First-principles data

When the Cu1 Hf1 Si4 Zr1 (0 0 1) surface (Cmcm) (3.7 Å thick) is calculated with DFT-PBEsol, the E_vac − E_F is 4.36 eV.

We ran DFT (r2SCAN) on the As1 Rh1 Zr1 (10-10) surface (P-62m) (17.2 Å thick) (remark: doubtful: the cell's symmetry or starting geometry may have kept it from a lower structure) and found that its E_vac − E_F is 3.51 eV.

We ran hybrid DFT (HSE06) on the B4 Fe1 Ta1 (11-20) surface (P6/mmm) (4.6 Å thick) (remark: doubtful: the cells may be in different spin or electronic states, so their differences needn't come from the stated change) and found that its E_vac − E_F is 5.01 eV.

When the La1 Pt1 (1 1 0) surface (Fm-3m) (12.6 Å thick) is calculated with rev-vdW-DF2, the E_vac − E_F is 3.50 eV.

We ran BEEF-vdW on a (010) slab of Mg1 Ni2 Zr1 (~10 Å thick, indexed on the ordered crystal's axes, outermost Mg replaced by Zn) and found that its E_vac − E_F is 4.03 eV.

We ran vdW-DF2 on the Cr1 Mn1 V2 (1 1 0) surface (Fm-3m) (6.1 Å thick) and found that its E_vac − E_F is 5.04 eV.

When a (010) slab of Ga4 Pd1 Pt1 Sc2 (~8 Å thick, indexed on the ordered crystal's axes, outermost Ga replaced by Al) is calculated with hybrid DFT (HSE06), the E_vac − E_F is 4.43 eV.

When the Ni1 Pd2 Sc4 Zn1 (11-20) surface (R-3m) (4.6 Å thick) is calculated with DFT-PBEsol, the E_vac − E_F is 3.39 eV.

We ran DFT (r2SCAN) on a (100) slab of Ba1 Pd1 Sn3 (approx. thickness 10 Å, Ni instead of the outermost Pd) and found that its E_vac − E_F is 3.75 eV.

We ran SCAN+rVV10 on the Au6 Rh1 Zr2 (0 1 0) surface (C2/m) (7.7 Å thick) and found that its E_vac − E_F is 4.69 eV.

When the Au2 Ga2 La1 Zn1 (11-20) surface (P-3m1) (6.6 Å thick) is calculated with HSEsol, the E_vac − E_F is 4.04 eV.

We ran DFT-PBEsol on a (001) slab of Au3 In1 (ca. 10 Å thick) (remark: doubtful) and found that its E_vac − E_F is 4.78 eV.

We ran DFT-PBEsol on the Mn5 Ta4 W1 (1 1 0) surface (P4/mmm) (8.5 Å thick) and found that its E_vac − E_F is 4.75 eV.

When the (110) surface of Nb5Cr4Fe (P4/mmm) (8.6 Å film) is calculated with DFT (r2SCAN), the E_vac − E_F is 4.45 eV.

We ran mBEEF on the Ca2 Ir1 Mg3 (10-10) surface (P6_3/mmc) (5.1 Å thick) and found that its E_vac − E_F is 2.87 eV.

We ran rVV10 on the Au2 Sb1 (0001) surface (P6_3/mmc) (17.1 Å thick) and found that its E_vac − E_F is 4.92 eV.

When the Ga1 Mg1 Zn1 (11-20) surface (P-6m2) (10.8 Å thick) is calculated with hybrid DFT (HSE06), the E_vac − E_F is 4.24 eV.

When the (110) surface of Nb3IrPt2 (P4/mmm) (7.9 Å film) is calculated with HISS, the E_vac − E_F is 4.52 eV.

When the Ag2 Ba1 Y1 (1 1 0) surface (P4/mmm) (8.0 Å thick) is calculated with DFT (LDA), the E_vac − E_F is 2.00 eV.

We ran DFT (LDA) on the (10-10) surface of KSrSb (P63/mmc) (5.0 Å film) and found that its E_vac − E_F is 3.47 eV.

When the Fe1 Ge1 Nb1 (0 0 1) surface (Pnma) (10.5 Å thick) is calculated with DFT-PBEsol (remark: doubtful), the E_vac − E_F is 4.10 eV.

We ran vdW-DF-C09 on a two-dimensional (2D) nanosheet of Cl1 Sc1 (R-3m) (3-layer slab) and found that its E_vac − E_F is 4.48 eV.

When the (100) surface of CaAg2Zn2 (I4/mmm) (8.3 Å film) is calculated with r²SCAN+D3(BJ), the E_vac − E_F is 3.70 eV.

When the (110) surface of Ti5WCo4 (P4/mmm) (4.3 Å film) is calculated with r²SCAN+rVV10, the E_vac − E_F is 4.22 eV.